Within PBE, Sb substituting for Te in PbCdTe2 (R-3m) (1 in 14) is found to have a cell length a of 4.483 Å, a cell parameter along the c axis of 21.89 Å, an average bond length at the dopant site (6 nearest neighbors) of 3.115 Å and a per-atom volume change ΔV/V0 of -0.553 %.
A bismuth dopant on a selenium site (Bi(Se)) in Cr1 Ni1 Se2 (No. 164) (substitution level 1/18) was studied in PBEsol, where its cell length a equals 3.633 Å, its cell parameter along the c axis equals 5.519 Å, its average bond length at the dopant site (6 nearest neighbors) equals 2.685 Å and its per-atom volume change ΔV/V0 equals 1.614 %.
A cadmium dopant on an aluminum site (Cd(Al)) (next to 6 Al and 6 Mg) in Al2 Mg1 (No. 63) (substitution level 1/24) was studied in PBE, where its cell length a equals 4.143 Å, its b equals 12.65 Å, its cell parameter along the c axis equals 4.248 Å, its average bond length at the dopant site (12 nearest neighbors) equals 3.020 Å and its per-atom volume change ΔV/V0 equals 1.025 %.
Te substituting for Se (site 3 of 4) in NbMo3Se8 (Pmm2) (1 in 16) was studied in PBE+D3(BJ), where its cell length a equals 3.332 Å, its b equals 12.63 Å, its cell parameter along the c axis equals 5.772 Å, its average bond length at the dopant site (3 nearest neighbors) equals 2.704 Å and its per-atom volume change ΔV/V0 equals 1.347 %.
Al5 Ga3 In2 Sb10 (No. 6) was studied in PBEsol (remark: doubtful: the k-mesh, or the interpolation on it, may be too coarse), where its cell length a equals 7.605 Å, its b equals 4.416 Å, its cell parameter along the c axis equals 18.10 Å and its conventional unit cell angle β equals 97.89 deg.
Mn1 Ta2 V3 (No. 166) was studied in PBEsol, where its cell length a equals 4.971 Å and its cell parameter along the c axis equals 11.90 Å.
Within PBE, Ag1 Cu3 O2 (No. 166) is found to have a cell length a of 5.708 Å, a cell parameter along the c axis of 9.360 Å, a ρ of 6.234 g cm⁻³, an average nearest-neighbour interatomic distance of 1.918 Å and a shortest nearest-neighbor distance of 1.844 Å.
A two-dimensional structure of Cl4 Mg1 Zn1 was studied in PBE, where its cell length a equals 3.636 Å, its b equals 6.293 Å, its average nearest-neighbour interatomic distance equals 2.499 Å, its geometric thickness (center to center of the outermost atoms) equals 2.754 Å and its average distance d_avg from Mg to the 6 nearest atoms equals 2.520 Å.
Within PBE, Cu2 Pd1 Pt1 (No. 12) is found to have a cell length a of 8.743 Å, a b of 2.744 Å, a cell parameter along the c axis of 4.733 Å, a ρ of 12.75 g cm⁻³, an average nearest-neighbour interatomic distance of 2.663 Å and a conventional unit cell angle β of 100.6 deg.
Ga3 In1 S2 Se2 (No. 156) was studied in PBE+D3(BJ), where its cell length a equals 3.753 Å and its cell parameter along the c axis equals 15.91 Å.
Hg1 Se4 Si1 Zn1 (No. 82) was studied in PBEsol, where its cell length a equals 5.435 Å and its cell parameter along the c axis equals 11.50 Å.
Within PBEsol, a niobium dopant on a zirconium site (Nb(Zr)) in Ni4 Zn1 Zr1 (No. 216) (substitution level 1/4) is found to have a cell length a of 6.658 Å, an average bond length at the dopant site (16 nearest neighbors) of 2.764 Å and a per-atom volume change ΔV/V0 of -1.040 %.
Within PBE, Hf3 O1 Ti3 (No. 8) is found to have a cell length a of 5.396 Å, a b of 9.230 Å, a cell parameter along the c axis of 4.927 Å and a conventional unit cell angle β of 90.27 deg.
Within r2SCAN+rVV10, Ge2 S1 Se3 Sn2 (No. 6) is found to have a cell length a of 9.073 Å, a b of 3.916 Å and a cell parameter along the c axis of 11.17 Å.
Within PBEsol, a carbon dopant on a nitrogen site (C(N)) (site 1 of 3) in Al2 Ga4 N3 P3 (No. 156) (dopant: C, 11.1%) is found to have a cell length a of 3.455 Å, a cell parameter along the c axis of 17.55 Å, an average bond length at the dopant site (4 nearest neighbors) of 2.006 Å and a per-atom volume change ΔV/V0 of -0.048 %.
Within r2SCAN, a silver dopant on a silicon site (Ag(Si)) (site 1 of 2) in Ge1 O8 Si3 (No. 65) (substitution level 1/6) is found to have a cell length a of 6.108 Å, a b of 6.082 Å, a cell parameter along the c axis of 5.587 Å, an average bond length at the dopant site (6 nearest neighbors) of 2.000 Å and a per-atom volume change ΔV/V0 of 5.887 %.
Within PBE, w-BAs is found to have a cell length a of 3.387 Å and a cell parameter along the c axis of 5.605 Å.
Within PBE, S substituting for N (next to 3 Ga and 3 Sc) in Sc3GaN4 (R-3m) (25% S) is found to have a cell length a of 3.244 Å, a cell parameter along the c axis of 33.11 Å, an average bond length at the dopant site (6 nearest neighbors) of 2.582 Å and a per-atom volume change ΔV/V0 of 13.41 %.
An antimony dopant on a silicon site (Sb(Si)) (next to 3 C) in C5 Ge1 Si5 Sn1 (No. 8) (substitution level 1/15) was studied in PBEsol, where its cell length a equals 5.705 Å, its b equals 10.05 Å, its cell parameter along the c axis equals 5.758 Å, its average bond length at the dopant site (3 nearest neighbors) equals 2.110 Å and its per-atom volume change ΔV/V0 equals 2.227 %.
Within PBE, MoCr2Si6 (C222) is found to have a cell length a of 4.510 Å, a b of 7.765 Å, a cell parameter along the c axis of 6.449 Å, a ρ of 5.418 g cm⁻³, an average nearest-neighbour interatomic distance of 2.485 Å and a shortest nearest-neighbor distance of 2.459 Å.
Experimentally, TaS2 (P-3m1) has a = 3.365 Å (1T) and a density of 7.16 g/cm³ (1s, x-ray). 1T-TaS2 (P-3m1) was studied in r2SCAN+D3(BJ), where its cell length a equals 3.363 Å, its cell parameter along the c axis equals 5.945 Å, its ρ equals 6.988 g cm⁻³, its average nearest-neighbour interatomic distance equals 2.464 Å and its average distance d_avg from Ta to the 6 nearest atoms equals 2.464 Å.
Experiment gives CsBi2 (Fd-3m) a = 9.76 Å (C15 Cu2Mg type). CsBi2 (Fd-3m) was studied in PBEsol, where its cell length a equals 9.621 Å.
Within PBE, N substituting for S in Ag2S (Cmcm) (1 in 8) is found to have a cell length a of 4.453 Å, a b of 7.463 Å, a cell parameter along the c axis of 7.880 Å, an average bond length at the dopant site (5 nearest neighbors) of 2.146 Å and a per-atom volume change ΔV/V0 of -3.608 %.
Li substituting for Cd (site 4 of 4) in MgCd4Se3Te2 (Cm) (1 in 12) was studied in PBEsol, where its cell length a equals 14.60 Å, its b equals 4.297 Å, its cell parameter along the c axis equals 10.80 Å, its average bond length at the dopant site (4 nearest neighbors) equals 2.581 Å and its per-atom volume change ΔV/V0 equals -1.455 %.
Within PBE, a phosphorus dopant on a germanium site (P(Ge)) in Ge2 Pb1 Sn1 (No. 115) (dopant: P, 6.25%) is found to have a cell length a of 4.469 Å, a cell parameter along the c axis of 6.359 Å, an average bond length at the dopant site (4 nearest neighbors) of 2.717 Å and a per-atom volume change ΔV/V0 of -0.130 %.
A chromium dopant on a platinum site (Cr(Pt)) in 1T-PtSe₂ (No. 164) (1-in-9 doping, with +1.5% equibiaxial strain parallel to (0001)) was studied in rev-vdW-DF2, where its cell length a equals 3.830 Å, its cell parameter along the c axis equals 4.936 Å, its average bond length at the dopant site (6 nearest neighbors) equals 2.525 Å and its per-atom volume change ΔV/V0 equals 0.828 %.
Within PBE, Cu2 Ga1 In1 O4 (No. 164) is found to have a cell length a of 3.189 Å, a cell parameter along the c axis of 11.68 Å, a ρ of 6.064 g cm⁻³, an average nearest-neighbour interatomic distance of 1.927 Å and an average distance d_avg from Ga to the 6 nearest atoms of 2.078 Å.
Within r2SCAN, Sn substituting for In in In2GaTe3 (P-3m1) (25% Sn) is found to have a cell length a of 4.359 Å, a cell parameter along the c axis of 10.62 Å, an average bond length at the dopant site (6 nearest neighbors) of 3.152 Å and a per-atom volume change ΔV/V0 of 1.532 %.
Within PBE, Hf1 O9 Sr3 Ti2 (No. 123) is found to have a cell length a of 4.026 Å and a cell parameter along the c axis of 11.98 Å.
A magnesium dopant on a cadmium site (Mg(Cd)) in Au1 Cd1 Sn2 (No. 164) (substitution level 1/9) was studied in PBEsol, where its cell length a equals 4.488 Å, its cell parameter along the c axis equals 5.587 Å, its average bond length at the dopant site (8 nearest neighbors) equals 2.982 Å and its per-atom volume change ΔV/V0 equals -0.261 %.
Pt4 S2 Se3 Te3 (No. 156) was studied in PBE+D3(BJ), where its cell length a equals 3.839 Å and its cell parameter along the c axis equals 19.30 Å.
A scandium dopant on a tantalum site (Sc(Ta)) in S2 Se2 Ta1 W1 (No. 187) (substitution level 1/4) was studied in PBE+D3(BJ), where its cell length a equals 3.303 Å, its cell parameter along the c axis equals 12.45 Å, its average bond length at the dopant site (6 nearest neighbors) equals 2.614 Å and its per-atom volume change ΔV/V0 equals 1.494 %.